CoNiSnSb [No. 51] by SevenNet-0 (machine-learned potential) → bulk modulus 123 GPa
Ti3RhCo5Ir3 [No. 10] by DFT-r2SCAN → bulk modulus 264 GPa
HfTe4 [No. 124] by DFT-r2SCAN → bulk modulus 29 GPa
Mg2MnCl6 [No. 12] by rVV10 → bulk modulus 25 GPa
ScPt4Al3 [R-3m] by DFT-PBEsol → bulk modulus 154 GPa
Ga6SbAs5 [P31m] by DFT-PBEsol → bulk modulus 67 GPa
IrGeP [No. 31] by GAM → bulk modulus 148 GPa
ordered Hf0.25Zr0.25Ti1.5Pd2InSb [No. 5] by MACE-MPA-0+D3(BJ) (machine-learned potential) → bulk modulus 119 GPa